| Compound | Space group | System | Functional | Remark | Result |
|---|---|---|---|---|---|
| beta-Ga2O3 | C2/m | Gd on Ga's site, octahedral Ga site, neutral, 1e20 defects/cm³, averaged over directions | PBEsol (partly with r2SCAN force constants) + T-matrix and Boltzmann transport | the same calculation in r2SCAN missed its lab check | lattice thermal conductivity at 300 K (with only the defect's mass change) 15.2 W/(m K); lattice thermal conductivity at 300 K (with only the defect's force-constant change) 13.4 W/(m K) |
| 4H-silicon carbide | - | sodium incorporated on the carbon sublattice, 4H, h-site C, charge +2, 1 unpaired electron, Na relaxed away from the site like an interstitial beside a vacancy, defect density 1e20 cm⁻³, without free-carrier scattering, averaged over crystal directions | r2SCAN + T-matrix and Boltzmann transport | this method missed its lab check on dopants that give free carriers; the defect's scattering is probably a little low; leaves out scattering by the defect's spin or reorientation; may not be converged in the phonon mesh | lattice thermal conductivity at 300 K (free paths limited by boundaries to 20 nm) 22.8 W/(m K); lattice thermal conductivity at 300 K (free paths limited by boundaries to 100 nm) 44.5 W/(m K); lattice thermal conductivity at 300 K (free paths limited by boundaries to 1000 nm) 71.6 W/(m K) |